When Al₂SnSe in I4̄2d is calculated with PBEsol (remark: doubtful), the mean electronic dielectric constant ε_∞ is 13.68, the Tr(κ_L)/3 at 300 K is 9.657 W m-1 K-1, the in-plane (⊥ c) lattice thermal conductivity at 300 K is 10.14 W m-1 K-1, the lattice thermal conductivity parallel to c (300 K) is 8.692 W m-1 K-1, the mean phonon thermal conductivity κ_ph at 300 K, excluding phonon-isotope scattering is 9.957 W m-1 K-1 and the mean long-wavelength refractive index is 3.699.
When FrBaF₃ in Pm3̄m is calculated with PBEsol, the mean electronic dielectric constant ε_∞ is 2.364, the mean long-wavelength refractive index is 1.538 and the optical anisotropy Δn (n_e − n_o) is 0.000.